| compound | space group | case | theory | result |
|---|---|---|---|---|
| tetragonal TaNi2Si2 | I4/mmm | - | r²SCAN+rVV10 | density of electronic states g(E) within roughly 0.2 eV on either side of the Fermi level 0.441 states/eV per atom |
| orthorhombic NbZrW | Imma | - | LDA | density of electronic states g(E) within roughly 0.2 eV on either side of the Fermi level 0.799 states/eV per atom |
| NbCo2Cu | Fm-3m | +1.5% biaxial strain in the (001) plane, other dimensions held | HSE06 | density of electronic states g(E) within roughly 0.2 eV on either side of the Fermi level 0.169 states/eV per atom; average Fermi velocity 3.683 10⁵ m/s; strain-induced change in total energy 8.095 meV atom⁻¹; average in-plane stress (σxx + σyy)/2 (tensile > 0) 6.853 GPa |
| Cu3AsS4 | P-43m | +1% biaxial strain in the (111) plane | PBEsol | density of electronic states g(E) within roughly 0.2 eV on either side of the Fermi level 0.331 states/eV per atom; strain-induced change in total energy 1.506 meV atom⁻¹; average in-plane stress (σxx + σyy)/2 (tensile > 0) 1.355 GPa |
| monoclinic TaNbCTe2 | C2/m | - | BEEF-vdW | density of electronic states g(E) within roughly 0.2 eV on either side of the Fermi level 0.255 states/eV per atom |
| orthorhombic ordered MoAs0.5P0.5 | Imm2 | fixed Ta2AsP cell | PBEsol | density of electronic states g(E) within roughly 0.2 eV on either side of the Fermi level 0.733 states/eV per atom; average Fermi velocity 3.315 10⁵ m/s; direction-averaged ωp 3.936 eV; direction-averaged ρλ 12.29 10⁻¹⁶ Ω m² |
| orthorhombic Zr2VSi2Ge | Cmmm | - | r2SCAN | density of electronic states g(E) within roughly 0.2 eV on either side of the Fermi level 0.635 states/eV per atom; spin polarization near EF 24.40 %; maximum site-projected spin moment 0.890 μB |
| tetragonal Ca4Mg | I4/m | - | PBEsol+D3(BJ)+SOC | density of electronic states g(E) within roughly 0.2 eV on either side of the Fermi level 1.193 states/eV per atom |
| AlB2-type magnesium diboride | - | - | BLYP | density of electronic states g(E) within roughly 0.2 eV on either side of the Fermi level 0.240 states/eV per atom; average Fermi velocity 7.977 10⁵ m/s |
| hexagonal Mg4IrAgSn2 | P-6m2 | - | rVV10 | density of electronic states g(E) within roughly 0.2 eV on either side of the Fermi level 0.303 states/eV per atom |
| L12 HfPt3 | Pm-3m | - | SG4 | density of electronic states g(E) within roughly 0.2 eV on either side of the Fermi level 0.057 states/eV per atom |
| tetragonal TaTiNbAu | P4mm | fixed HfTiNbAu cell | HSE06 | density of electronic states g(E) within roughly 0.2 eV on either side of the Fermi level 0.742 states/eV per atom; average Fermi velocity 4.006 10⁵ m/s |